First-principles data

| Compound | Space group | System | Theory | Lattice constant a [angstrom] | c lattice constant [angstrom] | Volumetric mass density [g/cm³] | Mean distance to the closest neighbouring atom [angstrom] | Shortest bond length from Ni to its first coordination sphere [angstrom] | Longest Ni bond length in the first coordination shell [angstrom] |
|---|---|---|---|---|---|---|---|---|---|
| Li1 Ni5 P1 | P4/mmm, #123 | +3% uniaxial strain parallel to [110] | DFT-r2SCAN | 3.592 | 6.066 | 7.035 | 2.295 | 2.214 | 2.575 |